First-principles data

Ti$_2$HfSe$_6$ [#162] was studied in rVV10, where its volume equals 23.6 Å^3/atom. Within HSE, PtAg [#123] (3 + 3 superlattice) is found to have a density of states within about 0.4 eV of the Fermi energy of 0.618 states/eV per atom. Rh$_2$W$_5$Ta [#115] was studied in r²SCAN, where its enthalpy of formation equals 0.01 eV/atom. Within revM06, AlScN$_2$ [#10] is found to have a calculated energy gap of 3.67 eV.